First-principles data

| Formula | Symmetry | Case | Method | Remark | Defect formation energy [eV] |
|---|---|---|---|---|---|
| NbWAl$_6$ | C2/m | neutral C interstitial defect (C$_{i}$), 24-atom simulation cell, with respect to the elemental phases | DFT (PBEsol) | - | 1.71 |
| In$_2$GaAlP$_4$ | Pc | neutral antisite In on the Al sublattice (In$_{Al}$), 32-atom simulation cell, with respect to the elemental phases | MACE-MPA-0 (machine-learned potential) | - | 0.70 |
| LaAg$_6$Al$_6$ | C2/m | neutral B interstitial defect (B$_{i}$), 26-atom simulation cell, with respect to the elemental phases | r2SCAN meta-GGA | - | 1.65 |
| IrAsTe | P2$_1$/c | neutral Ir self-interstitial (Ir$_{i}$), 24-atom simulation cell, with respect to the elemental phases | LAK | doubtful: it includes the strain energy of another functional's geometry | 3.86 |